Calculated properties

When Cu3 Ni1 Pt1 [P3m1] (on the lattice of PtNiAl3) is calculated with DFT (PBEsol), the orientationally averaged unscreened plasma frequency is 3.591 eV, the intraband plasma frequency ωp (E ∥ ab) is 3.002 eV, the Drude plasma frequency for light polarized along c is 4.545 eV, the ρ0λ averaged over transport directions is 13.95 10⁻¹⁶ Ω m², the basal-plane resistivity scaling figure of merit (ρ0λ) is 15.40 10⁻¹⁶ Ω m² and the c-axis resistivity scaling figure of merit (ρ0λ) is 11.74 10⁻¹⁶ Ω m².